ωB97M-V//r2SCAN+rVV10 run on amorphous SiO2 with 4.1 OH per nm², reaction O-[C5H13O2Si]* + Ru(EtCp)(dmpd) → O-Ru(EtCp)* + [C5H13O2Si]dmpd (Ru(EtCp)(dmpd) = (2,4-dimethylpentadienyl)(ethylcyclopentadienyl)ruthenium) at a full inhibitor layer of trimethoxy(propyl)silane (bound by Si(nPr)(OMe)3 + H* → SiC5H13O2* + CH4O; 2.8 per nm²), less one molecule per cell,, 1.45 nm² cell (remark: not checked against measurements; a higher saddle may lie on the way; from a constrained structure, not a true saddle; one patch of a glass that a learned potential made; the slab has a lower form) finished: apparent activation energy relative to the separated reactants = 1.95 eV, reaction barrier from the adsorbed state = 3.01 eV